Calculated properties

Formula & Symmetry & System & Method & Remark & Result \\
\hline
pre-reaction complex of the gas-phase ligand exchange ReCl5 + AlI3 → ReCl4I + AlClI2 & - & 2S+1 = 3 & PW6B95-D3(BJ)//ωB97X-D3(BJ) & not checked against measurements; strong spin-orbit coupling is left out & enthalpy at 298 K relative to the separated reactants -65.3 kJ/mol \\
inward diffusion of Cl at the Al/Sc-terminated Al3Sc(111) surface & - & 1.1 Cl atoms/nm², from its most stable site on the surface to that 2.15 to 4.3 Å deep & RPBE on rescaled rev-vdW-DF2 geometries & not checked against measurements; the saddle leads to a state with a displaced host atom & overall barrier (without zero-point energy) 5.22 eV \\
a-GaZnO (Ga:Zn = 5:1) & - & O atom (bonded to 3 Ga; 3.02 Å from the defect) at an O vacancy holding one H (charge -1; as H on metal; the missing O was bonded to 2 Ga and 1 Zn; nearest metals Ga at 1.6 Å, Ga at 1.6 Å, Zn at 2.3 Å, Ga at 2.9 Å and Ga at 3.1 Å) & r2SCAN & not checked against measurements; a learned potential made the glass; metals trap two of the electrons; without the cell's charged background, about 0.2 eV higher per unit of positive charge; with the core hole its sign may differ & initial-state O 1s binding-energy shift (relative to its element's mean in the defect-free film) 0.62 eV; initial-state O 1s binding-energy shift (relative to the same atom without the defect) 0.10 eV \\
CoH(PF3)4(ads) → CoH(PF3)3(ads) + PF3(ads) on the Si-terminated (111) surface of CoSi2 at a CH3 precoverage of 4.0 nm⁻² & - & surface cell area 1.49 nm² & rev-vdW-DF2 & the barrier may be too high, as the path starts above the reactants' lowest state; the layer rearranges into a higher form than its reference, and a lower one may exist & Co-P distance in the transition state (breaking bond) 3.36 Å; magnitude of the transition state's imaginary frequency (rigid slab) 36 cm-1; net Bader charge on the adsorbate in the transition state -0.69 e; zero-point correction to the forward barrier -0.12 eV \\
MgAl2O4 spinel & Fd-3m & Rh_Mg defect & r2SCAN with HSE06 band edges & such peaks were too low in GaN & emission peak if radiative (electron capture at charge +1) 3.40 eV \\
gas-phase addition of SiH2Cl2 to MoOCl3 to form Mo(SiH2ClO)Cl4 & - & - & ωB97X-D3(BJ) & - & Hirshfeld charge on the Mo in the first reactant 0.76 e; Si-Cl distance (reacting bond in the second reactant) 2.04 Å; Si-Cl Mayer bond order (reacting bond in the second reactant) 1.18; Hirshfeld charge on the Si in the second reactant 0.35 e \\
α-cristobalite SiO2(101), θ(F) = 4.9 nm⁻² & - & ligand transfer F* + SiHCl(CH3)2 → H* + SiFCl(CH3)2, which hands H to a top Si atom (originally bonded to 3 O and 1 F), 1.63 nm² surface cell & RPBE//r2SCAN+rVV10 & not checked against measurements & adsorption energy before reaction (negative if bound) 0.18 eV; reaction energy (from the separated reactants to the separated products) -0.06 eV; reaction energy (from the separated reactants to the adsorbed products, before desorption) 0.12 eV; desorption energy of the gaseous product -0.18 eV \\
antipolar Pbca-HfO2 with 6.25% of the host cations replaced by potassium and 4.69% of the oxygen sites left vacant to compensate & - & zero pressure, one Hf30K2O61 SQS & HSE06 on r2SCAN+rVV10 geometries & not checked against measurements & theoretical band gap (counting any defect levels) 5.47 eV \\
amorphous InGaZnO4 surface model (OH coverage = 6.9 nm⁻²) & - & band of the O-H stretch of OH bonded to Ga and In (one mode per cell) at the reacting site after the step O-SiH2(NHtBu)* + H2O → O-SiH2(OH)* + tBuNH2 (earlier: SiH2(NHtBu)2 binds at O-H and loses NHtBu as tBuNH2), cell area 1.2 nm² & r2SCAN+rVV10 & such values missed their lab check in r2SCAN+rVV10; one small patch, and a learned potential made the glass; the product may have lower forms & harmonic wavenumber 3754 cm-1; anharmonic wavenumber (Morse estimate) 3566 cm-1; harmonic wavenumber with D in place of H 2732 cm-1 \\
the second transition state in the aqueous cleavage of the Si-O bond of Si-OH at a corner of the cube Si8O12, whose other corners bear H (a cluster model of SiO2) by HF & - & 3 further explicit waters, etchant at 1 mol/L, associative path; at this point: 2 H transfers & B3LYP-D4/C-PCM & - & Si-O distance (bond to the leaving group) 1.671 Å; magnitude of the imaginary frequency 276 cm-1 \\
CF4 adsorbed on NH2/NH3-terminated GaN(0001), 3 NH2 and 1 NH3 per 4 top Ga atoms & - & adsorbed as the whole molecule, 0.95 per square nanometre & HSE06-D3//r2SCAN+rVV10 & not checked against measurements; the slab has an unscreened polarization field & adsorption energy (negative if bound) -0.14 eV \\
interstitial B atom beneath the θ-CuAl2(001) surface with Al termination & - & B in its lowest-energy position at 2.15–5 Å depth, 1.4 atoms nm⁻² & rev-vdW-DF2 & - & vibrational frequency of B in the fixed host (lowest of three modes) 376 cm⁻¹; vibrational frequency of B in the fixed host (middle of three modes) 397 cm⁻¹; vibrational frequency of B in the fixed host (highest of three modes) 655 cm⁻¹ \\
CHOH(a) → HCO(a) + H(a) on the Ir(100) facet & - & - & RPBE//rev-vdW-DF2 & not checked against measurements & reaction energy (each species adsorbed separately) -0.33 eV \\
amorphous Ga-Zn oxide (Ga:Zn = 1:5) & - & O atom (bonded to 4 Zn; 3.14 Å from the defect) at interstitial H (charge +1; as a hydroxyl; nearest metals Zn at 2.3 Å, Zn at 2.4 Å, Zn at 2.4 Å, Ga at 2.6 Å and Zn at 3.1 Å) & r2SCAN & not checked against measurements; a learned potential made the glass; includes a lasting rearrangement of the glass; without the cell's charged background, about 0.2 eV higher per unit of positive charge; with the core hole its sign may differ & initial-state O 1s binding-energy shift (relative to its element's mean in the defect-free film) -0.23 eV; initial-state O 1s binding-energy shift (relative to the same atom without the defect) 0.18 eV \\
cubic Mo3Al & Pm-3n & W_Al defect & RPBE on r2SCAN geometries & not checked against measurements & solution energy (against bulk W and bulk Al) 1.65 eV \\
SiO2/Si(001) stack (structure 3) & - & O dangling bond (backed by one Si) with Cl in place of the O (charge 0; 5.5 Å into the amorphous SiO2 from the interface; nearest its centre are Cl at 0.0 Å, Si at 2.0 Å and O at 2.9 Å) in a stack & PBEsol on HSE06 geometries & atoms' shifts narrowly missed their lab check; one small model of the interface & initial-state Si 2p binding-energy shift caused by the defect (one atom 3.9 Å from the defect's centre) -0.20 eV; initial-state O 1s binding-energy shift caused by the defect (one atom 3.9 Å from the defect's centre) 0.00 eV; initial-state O 1s binding-energy shift caused by the defect (one atom 4.0 Å from the defect's centre) 0.05 eV \\